Calculated properties

We ran SCAN+rVV10 on Pb$_{3}$GeSi$_{6}$ (R3m) and found that its DOS within ~0.2 eV of E$_{F}$ is 0.099 states/eV per atom.
We ran PBEsol on Ni$_{2}$CaSi (Pmmn) and found that its θ$_{D}$ from the mean sound velocity is 360.2 K.
When Hf$_{3}$S$_{2}$Se$_{2}$Te$_{2}$ (P3m1) is calculated with HSE06+D3(BJ), the DOS within ~0.2 eV of E$_{F}$ is 0.122 states/eV per atom, the Voigt–Reuss–Hill shear modulus is 29.23 GPa, the Young's modulus E in the Hill approximation is 70.43 GPa, the single-crystal elastic constant C11 is 114.8 GPa, the single-crystal elastic constant C12 is 19.15 GPa and the single-crystal elastic constant C13 is 13.38 GPa.
We ran optB88-vdW on InZnTi$_{4}$N$_{2}$ (P$\bar{6}$m2) and found that its cell volume per atom is 13.9 A^3/atom.
When GaAl6N3As4 (R3m) is calculated with r2SCAN, the D$_{calc}$ is 3.955 g/cm³, the mean nearest-neighbor separation is 2.126 Å, the a-axis length is 3.628 Å, the lattice parameter c is 63.34 Å and the average distance from the As site to its 4 nearest neighbors is 2.362 Å.
When Ta$_{2}$YLaO$_{8}$ (P2) (+1.2% biaxial strain parallel to (001)) is calculated with DD-RSH-CAM, the calculated E$_{g}$ (direct) is 7.063 eV.
We ran rVV10 on SO3 (P21/c) (+0.75% biaxial strain in the (001) plane) (remark: without LO-TO splitting) and found that its highest-frequency Γ mode without LO–TO splitting is 1428 1/cm.
We ran PET-OMAD-S (machine-learned potential) on ZnHgMgS$_{3}$ (Cm) and found that its lowest optical-branch frequency at the BZ center (negative for an imaginary mode) is 42.58 1/cm, its κ$_{l}$,avg (300 K) is 2.656 W/(m K) and its average lattice thermal conductivity of the isotopically pure crystal at room temperature is 2.689 W/(m K).